Simulation summary

- ordered Si<sub>0.75</sub>Ge<sub>0.25</sub> (No. 42): Tersoff (force field) highest zone-centre vibration of the computed cell 549.9 cm⁻¹, energy of mixing from Si and Ge in the I4/mmm structure 5.732 meV/atom
- CoPd2Ge7Sb (P1): PET-OMat-S (machine-learned potential) highest zone-centre vibration of the computed cell 281.0 cm⁻¹
- magnesium tantalum vanadium oxide (MgTaVO<sub>6</sub>) (No. 8): PET-OMAD-S (machine-learned potential) highest zone-centre vibration of the computed cell 902.5 cm⁻¹
- As2Te2S (C2/m): PET-OMat-S+D3(BJ) (machine-learned potential) highest zone-centre vibration of the computed cell 253.1 cm⁻¹, energy of mixing from As2Te3 and As2S3 in the C2/m structure 38.26 meV/atom
- Ag2Au2GeSb3 (P4/mmm): PET-OMat-S (machine-learned potential) highest zone-centre vibration of the computed cell 140.5 cm⁻¹
- barium indium gallium oxide (BaInGaO<sub>4</sub>) (No. 74): DFT (PBEsol) highest zone-centre vibration of the computed cell 632.8 cm⁻¹
- ScUCu4Si4 (Imma): PET-OMat-S (machine-learned potential) highest zone-centre vibration of the computed cell 400.6 cm⁻¹, energy of mixing from UCu2Si2 and ScCu2Si2 in the P4/nmm structure 5.552 meV/atom
- cesium silver gold iodide (Cs<sub>6</sub>Ag<sub>3</sub>AuI<sub>2</sub>) (No. 5): SevenNet-l3i5 (machine-learned potential) highest zone-centre vibration of the computed cell 64.16 cm⁻¹, energy of mixing from Cs3Au2I and Cs3Ag2I in the C2/c structure -0.084 meV/atom